First-principles data

When ordered Hf0.5Zr0.5O2 [Pc, no. 7] is calculated with PBE, the ρ is 8.065 g/cm^3, the average nearest-neighbour interatomic distance is 2.077 angstrom, the unit cell dimension a is 5.079 angstrom, the lattice parameter b is 5.297 angstrom, the unit cell dimension c is 5.108 angstrom and the β (conventional cell) is 90.22 deg.